DFT results

r2SCAN predicts that AlB3P2Sb2 (Cmm2) (at 3 GPa) (remark: without LO-TO splitting) has a highest zone-center phonon frequency of 645 cm⁻¹. OFR2 gives Au₂TaScCa (I4̄m2, #119) a density of states within about 0.2 eV of the Fermi level of 1.030 states/eV per atom. r2SCAN gives CsO4I (F-43m) a lowest optical phonon at the zone centre (negative if imaginary) of -77.29 cm⁻¹. HISS+SOC predicts that Au₂BaSi₂ (I4/mmm, #139) (remark: without LO-TO splitting) has a highest zone-center phonon frequency of 321 cm⁻¹. MACE-MPA-0+D3(BJ) (machine-learned potential) gives Sn₂Ba₃O₇ (Cmmm, #65) (+2% biaxial strain parallel to (001)) a volume of 16.4 Å³ per atom. PBEsol gives IrNiSi2 (Pmn21) an elastic Debye temperature of 468.8 K. PBEsol+DMFT predicts that Ru₂V (Immm, #71) has a largest lasting moment of a d shell in the paramagnet of 0.318 μB, a largest instantaneous moment of a d shell of 1.861 μB and a mass enhancement of the quasiparticles of 1.268. r2SCAN predicts that IrCsO₂ (R3̄m, #166) has a lowest optical phonon at the zone centre (negative if imaginary) of 71.02 cm⁻¹, a mean electronic relative permittivity of 6.540, a long-wavelength refractive index (mean over directions) of 2.557 and a birefringence (extraordinary less ordinary index) of -0.461. PBEsol predicts that CaLaRhCo (Amm2) has a volume of 22.6 Å³ per atom. HSE06 predicts that rhombohedral tricalcium silicate has a theoretical smallest direct gap of 4.822 eV. r2SCAN predicts that CoNiAgAl (Pmm2) has a formation energy of 0.05 eV per atom. r2SCAN predicts that Sn₂PbSrO₆ (R3, #146) has a hole mass (harmonic mean over directions) of 1.628 m_e and a highest zone-centre vibration of the computed cell of 611.4 cm⁻¹.